DD-PBE0 on HSE06 geometries run on alpha-quartz SiO2 (space group P3221), B on Si's site next to interstitial H, charge +1, spin 1/2, about C1 symmetry, nucleus: O with 1 B at 1.37 Å and 1 Si at 1.63 Å, 2.38 Å from the atom with the most spin (remark: HSE06, which gave the structure, may spread the hole too far) finished: Fermi contact hyperfine coupling a_iso of ¹⁷O = -1.04 MHz, axial component of the ¹⁷O hyperfine tensor, (A∥ − A_iso)/2 = -2.42 MHz, C_Q(¹⁷O) = -6.76 MHz, net spin within the atom's Voronoi cell = 0.011 electrons
DD-PBE0 on HSE06 geometries run on α-Al2O3 (space group R-3c), Fe on Al's site, charge +2, spin 3/2, about C3 symmetry, nucleus: O with 4 Al at 1.84 to 2.00 Å, 3.51 Å from the atom with the most spin, mean of 3 alike finished: Fermi contact hyperfine coupling a_iso of ¹⁷O = -0.66 MHz, axial component of the ¹⁷O hyperfine tensor, (A∥ − A_iso)/2 = -0.43 MHz, C_Q(¹⁷O) = 2.40 MHz, net spin within the atom's Voronoi cell = 0.004 electrons
DD-PBE0 on HSE06 geometries run on HfO2 (space group Pca2_1), hydrogen in an interstitial position (H_{i}), charge 0, spin 1/2, about C1 symmetry, nucleus: O with 1 H at 1.05 Å and 3 Hf at 2.12 to 2.32 Å, 1.05 Å from the atom with the most spin (remark: this charge is never the stable one; the electron may be partly the host's own) finished: Fermi contact hyperfine coupling a_iso of ¹⁷O = -112 MHz, axial component of the ¹⁷O hyperfine tensor, (A∥ − A_iso)/2 = -17.1 MHz, C_Q(¹⁷O) = -5.30 MHz, net spin within the atom's Voronoi cell = 0.106 electrons